{"compound": "Al5NPSb3", "space_group": "Cm", "method": "DFT-PBEsol", "theoretical E_gap [eV]": 0.0}
{"compound": "Nb2MnSe4", "space_group": "C2/m", "system": "spins alternating (110) planes", "method": "HLE17", "theoretical E_gap [eV]": 0.0}
{"compound": "tetragonal Hf2OsIn", "space_group": "P4/mmm", "method": "SCAN", "theoretical E_gap [eV]": 0.0}
{"compound": "ZnSiP2", "space_group": "Aem2", "method": "DFT-PBEsol", "remark": "doubtful: the gap is so narrow that the bands may be crossed or inverted", "theoretical E_gap [eV]": 0.1, "lab value": "ZnSiP2 (I-42d): band gap 2.13 eV (77 K, pseudodirect or indirect, weak, E perpendicular to c, possibly defect-related, absorption)"}
{"compound": "PdBr2", "space_group": "Pa-3", "method": "WC", "theoretical E_gap [eV]": 0.0}
{"compound": "cubic Pb7SnTe8", "space_group": "Fm-3m", "method": "AM05", "theoretical E_gap [eV]": 0.4}
{"compound": "V2WSi6", "space_group": "C222", "system": "+2% uniaxial strain along [001], other dimensions held", "method": "hybrid DFT (HSE06)", "theoretical E_gap [eV]": 0.0}
{"compound": "V2MoO8", "space_group": "C2/m", "system": "at 2 GPa", "method": "r²SCAN+SOC", "remark": "doubtful: the gap is so narrow that the bands may be crossed or inverted", "theoretical E_gap [eV]": 0.1}